| compound | system | functional | remark | electronic reaction energy [eV] | reaction free energy with each gas at 1 bar (200 °C) [eV] | reaction free energy with each gas at 1 bar (300 °C) [eV] | reaction free energy with each gas at 1 bar (400 °C) [eV] |
|---|---|---|---|---|---|---|---|
| the reaction 5 Ti(CH3CH(CH3)O)4(g) + 3 SiH3N(CH3)2(g) → Ti5Si3(s) + 20 CH3C(CH3)O(g) + 3 CH3NCH2(g) + 16 H2(g) | - | rev-vdW-DF2 | this method missed its lab check, putting depositions too far uphill | 33.78 | 7.39 | 2.77 | -1.86 |
| reaction Zr(CH3O)(MeCp)2(CH3)(g) + 2 SiH4(g) → ZrSi2(s) + 2 cyclo[C(CH2)CHCHCHCH](g) + 1/2 C2H2(g) + CO(g) + 15/2 H2(g) | - | RPBE//rev-vdW-DF2 | this method missed its lab check, putting depositions too far uphill | 6.41 | 0.54 | -0.47 | -1.49 |
| reaction 1/4 [Al(CH3)2Cl]2(g) + 1/4 [CuCl]4(g) → Cu(s) + 1/2 AlCl3(g) + CH3(g) | - | rev-vdW-DF2 | this method missed its lab check, putting depositions too far uphill | 1.07 | 0.34 | 0.22 | 0.09 |
| deposition of solid Mo from one MoOCl4(g) and 2 HCOOH(g), releasing 2 CO2(g), 1/2 O2(g) and 4 HCl(g) | - | optB88-vdW//rev-vdW-DF2 | this method missed its lab check, putting depositions too far uphill | 3.47 | 0.96 | 0.52 | 0.08 |
| reaction Co(acac)3(g) + 2 SiH2I2(g) → CoSi2(s) + 3 CH3CCH(g) + 6 CO(g) + 9/2 H2(g) + 4 HI(g) | acac: acetylacetonate | RPBE//rev-vdW-DF2 | this method missed its lab check, putting depositions too far uphill | 13.27 | 1.20 | -0.93 | -3.06 |
| reaction Ir(C2H4)2Cp(g) + 11/8 O2(g) → Ir(s) + 3/4 CpH(g) + 2 C2H4(g) + 5/4 CO2(g) + 1/4 H2O(g) | - | RPBE//rev-vdW-DF2 | this method missed its lab check, putting depositions too far uphill | -5.93 | -7.39 | -7.67 | -7.96 |
| reaction Ru(hfac)2(CO)2(g) + SiH4(g) → Ru(s) + SiH3OC(CF3)(CHC(CF3)(O))(g) + Hhfac(g) + 2 CO(g) | Hhfac: hexafluoroacetylacetone (enol), hfac: hexafluoroacetylacetonate | r2SCAN+rVV10//rev-vdW-DF2 | this method missed its lab check, putting depositions too far uphill | 1.98 | 0.11 | -0.27 | -0.64 |
| reaction TiF4(g) + 7/2 SiCl4(g) + 15/2 H2(g) → TiSi2(s) + SiHF3(g) + 1/2 SiF2(g) + 14 HCl(g) | - | RPBE//rev-vdW-DF2 | this method missed its lab check, putting depositions too far uphill | 9.78 | 6.96 | 6.36 | 5.77 |
| the reaction Pt(acac)2(g) + 16 N2O(g) → Pt(s) + 10 CO2(g) + 7 H2(g) + 16 N2(g) | acac: acetylacetonate | r2SCAN+rVV10//rev-vdW-DF2 | this method missed its lab check, putting depositions too far uphill | -36.86 | -49.43 | -51.61 | -53.84 |
| the reaction NiCp(NO)(g) → Ni(s) + 5/2 C2H2(g) + NO(g) | - | RPBE//rev-vdW-DF2 | this method missed its lab check, putting depositions too far uphill | 5.84 | 3.57 | 3.16 | 2.74 |
| the reaction 5 MoO2Cl2(g) + 18 SiH3N(CH3)2(g) → Mo5Si3(s) + 18 HN(CH3)2(g) + 5 SiCl2(g) + 10 SiO(g) + 18 H2(g) | - | optB88-vdW//rev-vdW-DF2 | this method missed its lab check, putting depositions too far uphill | 17.66 | 0.56 | -2.96 | -6.47 |